{"formula": "SnPt4S3Se7", "sg": "P3m1", "xc": "r2SCAN+D3(BJ)", "a-axis length [Å]": 3.690, "unit-cell edge length c [Å]": 26.98}
{"formula": "C3CdHg2N6", "sg": "C2/m, #12", "xc": "B1WC", "calculated bandgap energy [eV]": 2.08}
{"formula": "lead cadmium selenide PbCd2Se3", "sg": "C2/c, #15", "case": "(010)-oriented surface, film 18.5 angstroms in thickness", "xc": "TM", "ionization energy [eV]": 4.63}
{"formula": "palladium telluride Pd2Te", "case": "(001) thin film, ~12 Å thick, outermost Pd replaced by Ag", "xc": "PBEsol", "work function [eV]": 4.04}
{"formula": "intermetallic Au5CuBi", "sg": "P4/mmm, #123", "case": "Ag incorporated on the Bi sublattice, site fraction 1/4", "xc": "HISS", "density of electronic states g(E) within roughly 0.4 eV on either side of the Fermi level [states/eV per atom]": 0.266}
{"formula": "TaVPt4Ni2", "sg": "C222", "xc": "PBEsol", "net spin moment [μB/atom]": 0.05}
{"formula": "zirconium tantalum carbide ZrTa2C3", "sg": "C2/c, #15", "case": "(010)-oriented surface, film 14.3 angstroms in thickness", "xc": "HSE06", "density of electronic states g(E) within roughly 0.2 eV on either side of the Fermi level [states/eV per atom]": 0.238}
{"formula": "francium manganese fluoride FrMnF3", "sg": "Pm-3m, #221", "case": "neutral Fr vacancy defect, 30-atom supercell, referenced to the pure elements", "xc": "r2SCAN", "remark": "doubtful", "formation energy E_f [eV]": 4.41}
{"formula": "O4SiZn2 phase II", "xc": "HSE06+BSE", "reflectance (589 nm) [%]": 8.284, "real refractive index (589 nm)": 1.808, "measured": "O4SiZn2 (willemite, R-3): refractive index 1.69 (at 589 nm)"}
{"formula": "Na2SSeSr", "sg": "C2/m, #12", "xc": "PBEsol", "formation energy per atom [eV atom⁻¹]": -1.47}
{"formula": "nine-layer rhombohedral BaO3Ru", "case": "Se incorporated on the O sublattice (site 1 of 2), site fraction 1/18", "xc": "PBEsol", "ΔE_sub [eV]": 3.75}
{"formula": "IrInO4", "sg": "P2/c", "case": "(001) surface, 5.3 Å film", "xc": "HSE06", "remark": "doubtful", "calculated lowest direct bandgap [eV]": 1.141}
{"formula": "CrMnSb2O8", "sg": "Cmmm", "case": "(100) surface, 9.6 Å film", "xc": "HSE12s", "remark": "not the ground state; doubtful: it includes the strain energy of another functional's geometry", "E_surf [J m-2]": 2.49}
{"formula": "Al5As4InP2", "sg": "Pm, #6", "case": "neutral O in an interstitial position, 24-atom supercell, referenced to the pure elements", "xc": "LDA", "remark": "doubtful: it includes the strain energy of another functional's geometry", "formation energy E_f [eV]": -2.67}
{"formula": "barium magnesium arsenide BaMg2As2", "sg": "I4/mmm, #139", "case": "(100)-oriented surface, film 17.2 angstroms in thickness", "xc": "r2SCAN", "E_surf [J m-2]": 0.96}
{"formula": "BiIn3Te6", "case": "neutral In vacancy (5-fold site) in a sheet, 40-atom cell, from the pure elements", "xc": "LDA", "remark": "doubtful: it includes the strain energy of another functional's geometry", "formation energy E_f [eV]": 1.69}